DFT results

rev-vdW-DF2//r2SCAN+rVV10 run on hydroxylated hexagonal La2O3(0001) surface with 10.0 OH/nm², reaction OH* + HCOOH → O2CH* + H2O (surface group's replacement), lateral cell area of 1.20 nm² (remark: not checked against measurements; the product isn't quite the equation's) finished: energy of reaction between isolated reactants and isolated products = -0.81 eV, product-complex energy relative to the separated reactants (products adsorbed, not yet desorbed) = -1.18 eV, energy needed to release the adsorbed product into the gas phase = 0.36 eV